Calculated properties

Task: estimate the mBEEF result for a thin (001)-oriented layer of SrNi2In2 (slab thickness of about 10 Å, indexed in the ordered cell, In atoms nearest the surface replaced with Al).
Answer: N(E) within ~0.2 eV of EF 0.710 states/eV per atom

Q: What does r2SCAN give for Ag3Sn [Imm2]?
A: The N(E) within ~0.2 eV of EF is 0.286 states/eV per atom and the Fermi velocity averaged over the Fermi surface is 10.12 10⁵ m/s.

Q: What does LDA give for a thin (110)-oriented layer of MgZrPd2 (thickness ≈ 9 Å, Sn substituted for the outermost Mg) (remark: doubtful)?
A: The N(E) within ~0.2 eV of EF is 0.701 states/eV per atom.

Task: estimate the HISS result for a (10-10)-oriented surface of SrIn5 [P6/mmm] (t_film = 9.0 Å).
Answer: N(E) within ~0.2 eV of EF 0.363 states/eV per atom

Task: estimate the r²SCAN+rVV10 result for an atomically thin sheet of Fe2NiTe2 [Ibam] (1-layer-thick film).
Answer: N(E) within ~0.2 eV of EF 0.591 states/eV per atom, spin polarization around the Fermi energy -28.96 % and largest single-site spin moment (m_max) 3.114 μB

Task: estimate the PBEsol result for a (001)-oriented surface of Ti3MoIr [Cmcm] (t_film = 6.6 Å).
Answer: N(E) within ~0.2 eV of EF 0.914 states/eV per atom

Task: estimate the HSE06 result for a (101)-oriented surface of SrCa2Au3 [P4/mmm] (t_film = 6.9 Å).
Answer: N(E) within ~0.2 eV of EF 0.395 states/eV per atom

Task: estimate the SG4 result for a (010)-oriented surface of W4Mo4Cr [Fmmm] (t_film = 9.3 Å) (remark: doubtful).
Answer: N(E) within ~0.2 eV of EF 0.677 states/eV per atom